Simulation summary

Q: What does LDA give for InAlO$_{3}$ (R3c)?
A: The energy of formation is -2.6 eV per atom.

Task: estimate the MACE-MPA-0 (machine-learned potential) result for FeNiBi$_{2}$ (Cmmm) (under uniaxial strain of -1.2% in the [100] direction).
Answer: energy relative to the unstrained cell 0.647 meV/atom and uniaxial stress, positive in tension -0.859 GPa

Task: estimate the SevenNet-l3i5 (machine-learned potential) result for NbZrC$_{2}$ (P4/nmm).
Answer: lowest optical phonon at the zone centre (negative if imaginary) 109.1 cm⁻¹

Q: What does GW (G0W0 from PBEsol) give for Ti$_{2}$Pt$_{2}$SiGe (P$\bar{4}$m2) (under uniaxial strain of -1.2% in the [100] direction)?
A: The calculated smallest direct gap is 1.219 eV.

Q: What does PBEsol give for ScAlO3 (R-3c) (at 10 GPa)?
A: The calculated smallest direct gap is 4.059 eV.

Task: estimate the SevenNet-0 (machine-learned potential) result for InAlN$_{2}$ (P3m1) (+1% biaxial strain parallel to (0001)).
Answer: energy relative to the unstrained cell 2.648 meV/atom and mean in-plane stress, positive in tension 3.138 GPa

Q: What does PBE give for V$_{6}$Al$_{16}$Pb$_{7}$ (Fm$\bar{3}$m)?
A: The lattice constant a is 13.68 Å.

Q: What does WC give for TaSiC$_{2}$ (P3m1) (+2.25% biaxial strain parallel to (0001))?
A: The density of states within about 0.2 eV of the Fermi level is 0.192 states/eV per atom.

Q: What does PBEsol give for W2IrAg (Pmm2) (remark: doubtful: it includes the strain energy of another functional's geometry)?
A: The energy of formation is 0.2 eV per atom.

Task: estimate the PBEsol result for Cd (I4/mmm).
Answer: density of states within about 0.2 eV of the Fermi level 0.297 states/eV per atom, mean Fermi velocity 14.47 10⁵ m/s, elastic constant C11 56.18 GPa, elastic constant C12 56.75 GPa, elastic constant C13 44.54 GPa and elastic constant C33 144.0 GPa

Q: What does PBEsol give for BaHgF$_{4}$ (R$\bar{3}$m) (pressurized to 2 GPa)?
A: The lattice constant a is 4.151 Å, the lattice constant c is 19.86 Å, the density is 6.958 g/cm³, the mean distance to the nearest neighbour is 2.428 Å, the shortest distance from Hg to its first shell of neighbours is 2.335 Å and the longest distance from Hg to its first shell of neighbours is 2.487 Å.

Task: estimate the PBEsol result for InGaO3 (R3c) (+1.5% biaxial strain in the (0001) plane) (remark: without LO-TO splitting).
Answer: top optical phonon 612 cm⁻¹